Calculated properties

gas-phase reaction WOF₄ + HN(CH₃)₂ → WO(N(CH₃)₂)F₃ + HF by ωB97X-D3(BJ) → W-N distance (new bond in the first product) 1.90 Å, W-N Mayer bond order (new bond in the first product) 1.28, Hirshfeld charge on the W in the first product 0.88 e, H-F distance (new bond in the second product) 0.93 Å, H-F Mayer bond order (new bond in the second product) 0.97
protolytic elimination of HCl from W(NH₂)₂Cl₄ + NH₃ to form W(NH₂)₃Cl₃ in the gas phase by ωB97X-D3(BJ) → W-N distance (new bond in the first product) 1.93 Å, W-N Mayer bond order (new bond in the first product) 1.35, Hirshfeld charge on the W in the first product 0.64 e, H-Cl distance (new bond in the second product) 1.28 Å, H-Cl Mayer bond order (new bond in the second product) 0.99